First-principles data

formula & system & method & remark & initial-state O 1s core-level shift (CLS) from the mean O binding energy in the defect-free film [eV] & change in the atom's initial-state O 1s binding energy on introducing the defect [eV] \\
\hline
amorphous InGaZnO4 of low density (5.24 g/cm³) & O atom (of a hydroxyl; neighbours Zn at 2.12 Å (which has 4 O), In at 2.29 Å (5 O), In at 2.60 Å (6 O); H at 0.986 Å; 0.99 Å from the defect) at interstitial H (charge +1; as a hydroxyl; nearest metals Zn at 2.6 Å, Zn at 2.6 Å, In at 2.8 Å, In at 2.9 Å and Ga at 3.2 Å) & r2SCAN & not checked against measurements; a learned potential made the glass; without the cell's charged background, about 0.2 eV higher per unit of positive charge; with the core hole its sign may differ & 0.29 & 0.60 \\